Within TM, AuB (space group P4/nmm, No. 129) is found to have a volume of 12.0 Å³ per atom.
Within r2SCAN, AuAlI4 (space group I-4, No. 82) is found to have a lowest optical phonon at the zone centre (negative if imaginary) of 16.94 cm⁻¹, a mean electronic relative permittivity of 4.259, a long-wavelength refractive index (mean over directions) of 2.064 and a birefringence (extraordinary less ordinary index) of 0.059.
Within r²SCAN+D3(BJ)-ATM, ScAl4P3Se3 (space group Pmm2, No. 25) is found to have a hole mass (harmonic mean over directions) of 0.852 m_e.
Cs2AlCl5 (space group I4mm, No. 107) was studied in r²SCAN+D4, where its lowest optical phonon at the zone centre (negative if imaginary) equals 40.40 cm⁻¹, its mean electronic relative permittivity equals 2.425, its long-wavelength refractive index (mean over directions) equals 1.557 and its birefringence (extraordinary less ordinary index) equals -0.022.
2H-YCuO2 (space group P6_3/mmc, No. 194) was studied in rev-vdW-DF2 (remark: doubtful: it includes the strain energy of another functional's geometry), where its formation energy equals -2.58 eV per atom.
LaPt3Al2 (space group P6/mmm, No. 191) (+4.5% shear strain between [0001] and [11-20]) was studied in PBEsol (remark: without LO-TO splitting), where its highest zone-center phonon equals 384 cm⁻¹.
Within r2SCAN, Ca2MnO3 (space group Immm) (remark: without LO-TO splitting) is found to have a highest zone-center phonon of 660 cm⁻¹.
Within r2SCAN, HfZn (space group P4/mmm, No. 123) (on the lattice of TiZn) is found to have a phonon-limited resistivity at 300 K of 13.9 μΩ cm.
CaO3 (space group Aea2, No. 41) was studied in PBE0, where its calculated smallest direct gap equals 5.384 eV.
SrCO3 (space group R3m) (+2% uniaxial strain along [1-100], other dimensions held) was studied in r²SCAN+D3(BJ)-ATM, where its static dielectric constant equals 8.2. When unstrained SrCO3 (strontianite, Pnma) is measured, the static permittivity is 8.85 (at 167 kHz).
K2GaInO4 (space group P2/m, No. 10) was studied in MACE-MPA-0+D3(BJ) (machine-learned potential), where its lowest optical phonon at the zone centre (negative if imaginary) equals 102.0 cm⁻¹.
ZrV5Au2 (space group P-4m2, No. 115) was studied in HSE06, where its volume equals 15.3 Å³ per atom.